Calculated properties

r²SCAN+rVV10 run on bare Ge(001) slab with the (2×1) reconstruction, band of the bend of GeH bonded to B and two Ge (mixed with the Ge-B stretch of BH2 bonded to two Ge; skeletal bend at GeH bonded to B and two Ge; the lower in wavenumber of 2 such; one mode per cell) at the reacting site after the step BH3(g) → BH2* + H* (at the two atoms of one dimer (bare Ge and bare Ge)), supercell cross-section 2.6 nm² (remark: other bonds also changed, which the equation doesn't show; the product may have lower forms) finished: relative weight of the specified vibration in the band = 43 %
r²SCAN+rVV10 run on hydroxylated monoclinic HfO2(-111) with terminal and bridging OH densities of 2.3 and 2.3 nm⁻² respectively, band of the twist of CH2 bonded to C and Ga (mixed with the rock of CH3 bonded to C; the lower in wavenumber of 2 such; one mode per cell) at the reacting site after the step O-H* + GaEt3 → O-GaEt2* + C2H6, supercell cross-section 1.3 nm² (remark: the product may have lower forms) finished: relative weight of the specified vibration in the band = 41 %
r²SCAN+rVV10 run on β-Si3N4(0001) with 6.0 NH2/nm² and 6.0 NH/nm², band of the wag of NH2 bonded to Hf and Si (mixed with the twist of NH2 bonded to Hf and Si; the higher in wavenumber of 2 such; one mode per cell) at the reacting site after the step N-HfCl2(NH2)* + NH3 → N-HfCl(NH2)2* + HCl (earlier: HfCl4 binds at N-H and loses Cl as HCl, then NH3 replaces the grafted group's Cl with NH2, releasing HCl), supercell cross-section 1.5 nm² (remark: the product may have lower forms) finished: relative weight of the specified vibration in the band = 57 %
r²SCAN+rVV10 run on hydroxyl-covered (0001) face of alpha-Al2O3 with 15.3 bridged OH groups/nm², band of the skeletal bend at CH bonded to two C (mixed with the skeletal bend at C bonded to two C and Si; the 4th highest in wavenumber of 4 such; one mode per cell) at the reacting site after the step O-H* + SiPh(OMe)3 → O-SiPh(OMe)2* + MeOH, supercell cross-section 1.4 nm² (remark: the product may have lower forms) finished: relative weight of the specified vibration in the band = 75 %
r²SCAN+rVV10 run on clean Ru(0001) surface, band of the rock of CH3 bonded to N (mixed with the antisymmetric N-C stretch of CH3 bonded to N; the 2nd highest in wavenumber of 3 such; 6 modes per cell) at the reacting site after the step Ti(NMe2)4 → Ti(NMe2)3* + NMe2*, supercell cross-section 1.0 nm² (remark: the product may have lower forms) finished: relative weight of the specified vibration in the band = 70 %
r²SCAN+rVV10 run on α-cristobalite SiO2(101) slab bearing 4.9 single silanols (≡Si-OH) per square nanometer of surface, band of the symmetric Si-C stretch of CH3 bonded to Si (one mode per cell) at the reacting site after the step O-H* + SiMe3(NMe2) → O-SiMe3* + HNMe2, supercell cross-section 1.6 nm² (remark: the product may have lower forms; less sure, as it couples to atoms that were held) finished: relative weight of the specified vibration in the band = 74 %
r²SCAN+rVV10 run on clean Mo(110) surface, band of the bend of CH bonded to two C and two Mo (mixed with the bend of CH bonded to two C and Mo; C-C stretch of CH bonded to two C and Mo; the 3rd highest in wavenumber of 5 such; one mode per cell) at the reacting site after the step C5H5* → C5H4* + H* (earlier: Cp is adsorbed alone), supercell cross-section 1.1 nm² (remark: the product may have lower forms) finished: relative weight of the specified vibration in the band = 34 %
r²SCAN+rVV10 run on bare Ir(111), band of the in-plane vibration of H bonded to three Ir (mixed with the rock of CH2 bonded to two Ir; the higher in wavenumber of 2 such; one mode per cell) at the reacting site after the step Me* → CH2* + H* (earlier: Me is adsorbed alone), 1.0 nm² cell (remark: other bonds also changed, which the equation doesn't show; the product may have lower forms) finished: relative weight of the specified vibration in the band = 71 %
r²SCAN+rVV10 run on clean Si(100)-p(2×2) with buckled dimers, band of the skeletal bend at N bonded to two C and Si (mixed with the motion of the slab's own bonds; one mode per cell) at the reacting site after the step HfCp(NMe2)3 → Hf(C5H5)(NMe2)2* + NMe2*, supercell cross-section 1.2 nm² (remark: the product may have lower forms) finished: relative weight of the specified vibration in the band = 35 %